| Crystal | Symmetry | Method | Calculated least direct gap [eV] | Calculated band gap with spin-orbit coupling [eV] | Density [g/cm³] | Energy above competing phases [meV/atom] |
|---|---|---|---|---|---|---|
| As2 Ga2 O1 Sr1 | Pmn2$_{1}$, no. 31 | r2SCANh | 2.10 | 2.07 | 5.03 | 71 |